First-principles data

r²SCAN+rVV10 predicts that In4Ni3Rb (R-3m, no. 166) has a volume per atom of 22 Å3/atom.